Calculated properties

formula & symmetry & system & method & result \\
\hline
SnZrSSe3 & - & 2D slab & r²SCAN & average nearest-neighbor distance 2.605 Å; height difference Δz between the highest and lowest atoms 3.107 Å; lattice parameter along the a axis 3.767 Å; cell parameter along the b axis 6.703 Å; mean distance between the zirconium site and the 6 closest atoms 2.677 Å \\
HfTi5C3N3 & #6 & +3% shear strain between [001] and [010] & GGA-PBE & average nearest-neighbor distance 2.127 Å; shortest N nearest-neighbour distance 2.103 Å; maximum first-shell bond length around nitrogen 2.251 Å \\
Ni2AlFe & #123 & on the lattice of Ni2MnFe & GGA-PBE & average nearest-neighbor distance 2.521 Å; mean distance between the aluminum site and the 12 closest atoms 2.550 Å \\
In4Al2N3As3 & #25 & -3% biaxial strain in the (001) plane, other dimensions held & GGA-PBEsol & average nearest-neighbor distance 2.184 Å; shortest As nearest-neighbour distance 2.373 Å; maximum first-shell bond length around arsenic 2.556 Å \\
Pb2HfZrO6 & I4/m & on the lattice of Pb2HfTiO6 & GGA-PBE & average nearest-neighbor distance 2.153 Å; mean distance between the zirconium site and the 6 closest atoms 2.066 Å \\
ordered Hf0.5Zr0.5N & #123 & -3% biaxial strain in the (001) plane, other dimensions held & GGA-PBEsol & average nearest-neighbor distance 2.194 Å; shortest Hf nearest-neighbour distance 2.194 Å; maximum first-shell bond length around hafnium 2.260 Å \\
ordered Ge0.25Si0.75O2 & #5 & +2% biaxial strain in the (001) plane, other dimensions held & GGA-PBEsol & average nearest-neighbor distance 1.644 Å; shortest O nearest-neighbour distance 1.629 Å; maximum first-shell bond length around oxygen 1.762 Å \\
Sc2MnS4Cl2 & #139 & +0.75% shear strain between [110] and [001] & GGA-PBE & average nearest-neighbor distance 2.392 Å; shortest S nearest-neighbour distance 2.289 Å; maximum first-shell bond length around sulfur 2.532 Å \\